Simulation summary

[PBEsol] B2 VRu: elastic stiffness constant C44 = 107.7 GPa, ν_H = 0.360, polycrystalline longitudinal sound velocity = 6.355 km s⁻¹, transverse elastic wave velocity in the polycrystal = 2.969 km s⁻¹, Debye temperature from elastic constants = 422.2 K
[r2SCAN] Ba₂TlVO₆ [R3̄] (remark: doubtful: the cell is unstable against strain in DFT): elastic stiffness constant C44 = 68.87 GPa, ν_H = 0.294, polycrystalline longitudinal sound velocity = 5.647 km s⁻¹, transverse elastic wave velocity in the polycrystal = 3.051 km s⁻¹, Debye temperature from elastic constants = 421.0 K
[PET-OMat-S (machine-learned potential)] MnIn₂ [P4/mmm]: elastic stiffness constant C44 = 44.10 GPa, ν_H = 0.334, polycrystalline longitudinal sound velocity = 5.082 km s⁻¹, transverse elastic wave velocity in the polycrystal = 2.537 km s⁻¹, Debye temperature from elastic constants = 311.3 K
[WC] Sc3Sn [Pm-3m]: elastic stiffness constant C44 = 44.27 GPa, ν_H = 0.295, polycrystalline longitudinal sound velocity = 4.907 km s⁻¹, transverse elastic wave velocity in the polycrystal = 2.647 km s⁻¹, Debye temperature from elastic constants = 313.3 K
[SevenNet-0 (machine-learned potential)] Hf₃Au₅ [P4/mmm]: elastic stiffness constant C44 = 24.79 GPa, ν_H = 0.450, polycrystalline longitudinal sound velocity = 3.236 km s⁻¹, transverse elastic wave velocity in the polycrystal = 0.974 km s⁻¹, Debye temperature from elastic constants = 123.8 K
[EAM (force field)] Pt₂Ag₃ [I4/mmm]: elastic stiffness constant C44 = 57.32 GPa, ν_H = 0.357, polycrystalline longitudinal sound velocity = 3.750 km s⁻¹, transverse elastic wave velocity in the polycrystal = 1.769 km s⁻¹, Debye temperature from elastic constants = 236.8 K
[MACE-MPA-0 (machine-learned potential)] AuCoS₂ [R3̄m]: elastic stiffness constant C44 = 21.32 GPa, ν_H = 0.352, polycrystalline longitudinal sound velocity = 4.131 km s⁻¹, transverse elastic wave velocity in the polycrystal = 1.976 km s⁻¹, Debye temperature from elastic constants = 256.4 K
[PBEsol] CdGa₂GeAs₄ [I4̄2m], on the lattice of CdGa2SnAs4: elastic stiffness constant C44 = 41.82 GPa, ν_H = 0.229, polycrystalline longitudinal sound velocity = 4.298 km s⁻¹, transverse elastic wave velocity in the polycrystal = 2.549 km s⁻¹, Debye temperature from elastic constants = 286.0 K
[PET-OMAD-S+D3(BJ) (machine-learned potential)] Hg₂Zn₄SeTe₅ [P3m1]: elastic stiffness constant C44 = 15.53 GPa, ν_H = 0.344, polycrystalline longitudinal sound velocity = 3.332 km s⁻¹, transverse elastic wave velocity in the polycrystal = 1.625 km s⁻¹, Debye temperature from elastic constants = 178.8 K
[MACE-MPA-0 (machine-learned potential)] PbBi₂O₆ [P3̄1m], on the lattice of CaBi2O6: elastic stiffness constant C44 = 40.62 GPa, ν_H = 0.362, polycrystalline longitudinal sound velocity = 4.329 km s⁻¹, transverse elastic wave velocity in the polycrystal = 2.010 km s⁻¹, Debye temperature from elastic constants = 270.9 K
[SevenNet-l3i5 (machine-learned potential)] MoNi7 [P-6m2]: elastic stiffness constant C44 = 56.45 GPa, ν_H = 0.367, polycrystalline longitudinal sound velocity = 5.770 km s⁻¹, transverse elastic wave velocity in the polycrystal = 2.646 km s⁻¹, Debye temperature from elastic constants = 395.8 K
[PET-OMat-S (machine-learned potential)] Zr₂V₂SiGe [I4mm]: elastic stiffness constant C44 = 93.29 GPa, ν_H = 0.287